When Mg2CdZnSe4 (space group P4/mmm) (-0.75% biaxial strain in the (110) plane) is calculated with r²SCAN, the strain normal to the (110) plane is 0.517 %. We ran GGA-PBEsol on ScSi2TaO8 (space group I-4m2) (+0.75% biaxial strain in the (110) plane) and found that its strain normal to the (110) plane is -0.878 %. When lanthanum copper oxysulfide (space group P4/nmm, No. 129) (+1% equibiaxial strain in (110)) is calculated with GGA-PBE, the strain normal to the (110) plane is -0.782 %. We ran GGA-PBEsol on BaCaNb2O6 (space group P4/mmm) (-1.5% biaxial strain in the (110) plane) and found that its strain normal to the (110) plane is 1.421 %. We ran GGA-PBEsol on SnSiO₄ (space group I4̄, No. 82) (+0.5% equibiaxial strain in (110)) and found that its strain normal to the (110) plane is -0.386 %. We ran r²SCAN on LaIrSi₃ (space group I4mm, No. 107) (-1.5% equibiaxial strain in (110)) and found that its strain normal to the (110) plane is 1.281 %. When NaBiSSe (space group I41md) (-1% biaxial strain in the (110) plane) is calculated with GGA-PBE, the strain normal to the (110) plane is 0.719 %. When LaRhGe₃ (space group I4mm, No. 107) (+1.2% equibiaxial strain in (110)) is calculated with r²SCAN, the strain normal to the (110) plane is -0.955 %.